First-principles data

r2SCAN+U predicts that Ti5V14O24 [No. 164] has a stabilisation energy of non-collinear magnetic order with respect to the lowest-energy collinear order of 6.4 meV per magnetic atom, a non-collinear energy gain ΔE at fixed cell and atomic positions of 12.4 meV per magnetic atom, an energy lowering from the most stable planar or collinear to a non-coplanar spin structure of 2.7 meV per magnetic atom, an E(trial's own order) − E(lowest order found, collinear or not) of 6.4 meV per magnetic atom, an angle between the nearest non-collinear spins of 126 deg and a net moment per magnetic atom from an unconstrained noncollinear calculation of 0.00 μB. r2SCAN+U gives CsFeO2 [No. 138] a stabilisation energy of non-collinear magnetic order with respect to the lowest-energy collinear order of 19.3 meV per magnetic atom, a non-collinear energy gain ΔE at fixed cell and atomic positions of 15.7 meV per magnetic atom, an energy lowering from the most stable planar or collinear to a non-coplanar spin structure of 0.0 meV per magnetic atom, an E(trial's own order) − E(lowest order found, collinear or not) of 19.3 meV per magnetic atom, an angle between the nearest non-collinear spins of 135 deg and a net moment per magnetic atom from an unconstrained noncollinear calculation of 0.00 μB. r2SCAN+U+rVV10 gives Mn ferrite [No. 156] a stabilisation energy of non-collinear magnetic order with respect to the lowest-energy collinear order of 0.0 meV per magnetic atom, a non-collinear energy gain ΔE at fixed cell and atomic positions of 0.0 meV per magnetic atom, an energy lowering from the most stable planar or collinear to a non-coplanar spin structure of 0.0 meV per magnetic atom, an E(trial's own order) − E(lowest order found, collinear or not) of 0.0 meV per magnetic atom, a net moment per magnetic atom from an unconstrained noncollinear calculation of 0.00 μB and a magnetisation μ₀M with spins free to rotate of 0.00 T. DFT-r2SCAN predicts that CaMn2Si2 [I4/mmm] has a stabilisation energy of non-collinear magnetic order with respect to the lowest-energy collinear order of 0.0 meV per magnetic atom, a non-collinear energy gain ΔE at fixed cell and atomic positions of 0.0 meV per magnetic atom, an energy lowering from the most stable planar or collinear to a non-coplanar spin structure of 0.0 meV per magnetic atom, an E(trial's own order) − E(lowest order found, collinear or not) of 0.0 meV per magnetic atom, a net moment per magnetic atom from an unconstrained noncollinear calculation of 0.00 μB and a magnetisation μ₀M with spins free to rotate of 0.00 T. DFT-r2SCAN predicts that Mn3GaN [Pm-3m] has a stabilisation energy of non-collinear magnetic order with respect to the lowest-energy collinear order of 44.2 meV per magnetic atom, a non-collinear energy gain ΔE at fixed cell and atomic positions of 56.6 meV per magnetic atom, an energy lowering from the most stable planar or collinear to a non-coplanar spin structure of 0.0 meV per magnetic atom, an E(trial's own order) − E(lowest order found, collinear or not) of 72.8 meV per magnetic atom, an angle between the nearest non-collinear spins of 120 deg and a net moment per magnetic atom from an unconstrained noncollinear calculation of 0.00 μB. r2SCAN+rVV10 predicts that K4LiBi11Fe12O38 [F-43m] has a stabilisation energy of non-collinear magnetic order with respect to the lowest-energy collinear order of 8.5 meV per magnetic atom, a non-collinear energy gain ΔE at fixed cell and atomic positions of 11.2 meV per magnetic atom, an energy lowering from the most stable planar or collinear to a non-coplanar spin structure of 1.6 meV per magnetic atom, an E(trial's own order) − E(lowest order found, collinear or not) of 8.5 meV per magnetic atom, an angle between the nearest non-collinear spins of 120 deg and a net moment per magnetic atom from an unconstrained noncollinear calculation of 0.00 μB. DFT (LDA) predicts that MnIrSi [Pnma] has a stabilisation energy of non-collinear magnetic order with respect to the lowest-energy collinear order of 0.0 meV per magnetic atom, a non-collinear energy gain ΔE at fixed cell and atomic positions of 0.0 meV per magnetic atom, an energy lowering from the most stable planar or collinear to a non-coplanar spin structure of 0.0 meV per magnetic atom, an E(trial's own order) − E(lowest order found, collinear or not) of 0.0 meV per magnetic atom, a net moment per magnetic atom from an unconstrained noncollinear calculation of 0.00 μB and a magnetisation μ₀M with spins free to rotate of 0.00 T. r2SCAN+U predicts that CuFe3O6 [No. 206] has a stabilisation energy of non-collinear magnetic order with respect to the lowest-energy collinear order of 0.0 meV per magnetic atom, a non-collinear energy gain ΔE at fixed cell and atomic positions of 0.0 meV per magnetic atom, an energy lowering from the most stable planar or collinear to a non-coplanar spin structure of 0.0 meV per magnetic atom, an E(trial's own order) − E(lowest order found, collinear or not) of 2.1 meV per magnetic atom, a net moment per magnetic atom from an unconstrained noncollinear calculation of 0.00 μB and a magnetisation μ₀M with spins free to rotate of 0.00 T. r2SCAN+U predicts that Fe3ScO6 [No. 4] has a stabilisation energy of non-collinear magnetic order with respect to the lowest-energy collinear order of 7.4 meV per magnetic atom, a non-collinear energy gain ΔE at fixed cell and atomic positions of 4.9 meV per magnetic atom, an energy lowering from the most stable planar or collinear to a non-coplanar spin structure of 0.0 meV per magnetic atom, an E(trial's own order) − E(lowest order found, collinear or not) of 7.4 meV per magnetic atom, an angle between the nearest non-collinear spins of 118 deg and a net moment per magnetic atom from an unconstrained noncollinear calculation of 0.43 μB. r2SCAN+U+rVV10 gives MnFe6Sc4GaO18 [No. 14] a stabilisation energy of non-collinear magnetic order with respect to the lowest-energy collinear order of 11.3 meV per magnetic atom, a non-collinear energy gain ΔE at fixed cell and atomic positions of 9.0 meV per magnetic atom, an energy lowering from the most stable planar or collinear to a non-coplanar spin structure of 0.0 meV per magnetic atom, an E(trial's own order) − E(lowest order found, collinear or not) of 11.3 meV per magnetic atom, an angle between the nearest non-collinear spins of 126 deg and a net moment per magnetic atom from an unconstrained noncollinear calculation of 0.42 μB. r2SCAN+U predicts that Sr8ScAl3Ru4O24 [No. 221] has a stabilisation energy of non-collinear magnetic order with respect to the lowest-energy collinear order of 2.6 meV per magnetic atom, a non-collinear energy gain ΔE at fixed cell and atomic positions of 2.6 meV per magnetic atom, an energy lowering from the most stable planar or collinear to a non-coplanar spin structure of 0.8 meV per magnetic atom, an E(trial's own order) − E(lowest order found, collinear or not) of 4.4 meV per magnetic atom, an angle between the nearest non-collinear spins of 112 deg and a net moment per magnetic atom from an unconstrained noncollinear calculation of 0.11 μB. r2SCAN+U predicts that NaNiMn12Fe3W6O36 [No. 1] has a stabilisation energy of non-collinear magnetic order with respect to the lowest-energy collinear order of 0.0 meV per magnetic atom, a non-collinear energy gain ΔE at fixed cell and atomic positions of 0.0 meV per magnetic atom, an energy lowering from the most stable planar or collinear to a non-coplanar spin structure of 0.0 meV per magnetic atom, an E(trial's own order) − E(lowest order found, collinear or not) of 0.0 meV per magnetic atom, a net moment per magnetic atom from an unconstrained noncollinear calculation of 2.69 μB and a magnetisation μ₀M with spins free to rotate of 0.74 T. DFT-r2SCAN predicts that Fe12ThO20 [No. 196] has a stabilisation energy of non-collinear magnetic order with respect to the lowest-energy collinear order of 8.0 meV per magnetic atom, a non-collinear energy gain ΔE at fixed cell and atomic positions of 16.3 meV per magnetic atom, an energy lowering from the most stable planar or collinear to a non-coplanar spin structure of 6.8 meV per magnetic atom, an E(trial's own order) − E(lowest order found, collinear or not) of 9.3 meV per magnetic atom, an angle between the nearest non-collinear spins of 115 deg and a net moment per magnetic atom from an unconstrained noncollinear calculation of 0.00 μB. DFT-r2SCAN predicts that Mn2Rh3O8H [No. 166] has a stabilisation energy of non-collinear magnetic order with respect to the lowest-energy collinear order of 11.9 meV per magnetic atom, a non-collinear energy gain ΔE at fixed cell and atomic positions of 22.6 meV per magnetic atom, an energy lowering from the most stable planar or collinear to a non-coplanar spin structure of 0.0 meV per magnetic atom, an E(trial's own order) − E(lowest order found, collinear or not) of 19.2 meV per magnetic atom, an angle between the nearest non-collinear spins of 120 deg and a net moment per magnetic atom from an unconstrained noncollinear calculation of 0.00 μB. r2SCAN+U predicts that Fe3CrO6 [Ia-3] has a stabilisation energy of non-collinear magnetic order with respect to the lowest-energy collinear order of 4.9 meV per magnetic atom, a non-collinear energy gain ΔE at fixed cell and atomic positions of 6.8 meV per magnetic atom, an energy lowering from the most stable planar or collinear to a non-coplanar spin structure of 1.8 meV per magnetic atom, an E(trial's own order) − E(lowest order found, collinear or not) of 4.9 meV per magnetic atom, an angle between the nearest non-collinear spins of 144 deg and a net moment per magnetic atom from an unconstrained noncollinear calculation of 0.00 μB. DFT-r2SCAN predicts that BaMn3Se4 [No. 152] has a stabilisation energy of non-collinear magnetic order with respect to the lowest-energy collinear order of 9.7 meV per magnetic atom, a non-collinear energy gain ΔE at fixed cell and atomic positions of 10.2 meV per magnetic atom, an energy lowering from the most stable planar or collinear to a non-coplanar spin structure of 0.0 meV per magnetic atom, an E(trial's own order) − E(lowest order found, collinear or not) of 9.7 meV per magnetic atom and a stabilization energy of the lowest collinear or noncollinear state relative to the ferromagnet of 122 meV per magnetic atom. r2SCAN+U gives molybdenum(V) oxide [No. 15] a stabilisation energy of non-collinear magnetic order with respect to the lowest-energy collinear order of 0.0 meV per magnetic atom, a non-collinear energy gain ΔE at fixed cell and atomic positions of 0.0 meV per magnetic atom, an energy lowering from the most stable planar or collinear to a non-coplanar spin structure of 0.0 meV per magnetic atom, an E(trial's own order) − E(lowest order found, collinear or not) of 1.1 meV per magnetic atom, a net moment per magnetic atom from an unconstrained noncollinear calculation of 1.00 μB and a magnetisation μ₀M with spins free to rotate of 0.11 T. r2SCAN+U predicts that CaCu3Ni2W2O12 [No. 201] has a stabilisation energy of non-collinear magnetic order with respect to the lowest-energy collinear order of 0.5 meV per magnetic atom, a non-collinear energy gain ΔE at fixed cell and atomic positions of 0.5 meV per magnetic atom, an energy lowering from the most stable planar or collinear to a non-coplanar spin structure of 0.0 meV per magnetic atom, an E(trial's own order) − E(lowest order found, collinear or not) of 0.5 meV per magnetic atom, an angle between the nearest non-collinear spins of 55 deg and a net moment per magnetic atom from an unconstrained noncollinear calculation of 0.00 μB.